Calculated properties

Task: estimate the r²SCAN+rVV10//rev-vdW-DF2 result for the reaction CHCHCHCCHO* + O* → CHCHCHCCO* + OH* on Cu(111) (remark: the same calculation in rev-vdW-DF2 missed its lab check).
Answer: E_act vs. separately adsorbed reactants 1.37 eV